Computed values

According to r²SCAN on HSE06 geometries, C on O's site next to Ti on Zr's site in monoclinic ZrO2 (space group P21/c) (charge -1, spin 1/2, on the O site with 4 Zr at a mean 2.21 Å, about C1 symmetry, nucleus: O with 3 Zr at 2.05 to 2.17 Å, 2.98 Å from the atom with the most spin) (remark: this charge is never the stable one) has a ¹⁷O quadrupole coupling constant of -0.56 MHz and an atomic spin population (Voronoi partitioning) of 0.024 electrons.

At the r²SCAN on HSE06 geometries level, a substitutional La impurity at the Hf site in ferroelectric orthorhombic HfO2 (charge 0, spin 1/2, about C1 symmetry, nucleus: O with 3 Hf at 2.04 to 2.14 Å, 4.55 Å from the atom with the most spin) (remark: a lower, rearranged state exists; the electron may be partly the host's own) shows a ¹⁷O quadrupole coupling constant of 1.34 MHz and an atomic spin population (Voronoi partitioning) of 0.027 electrons.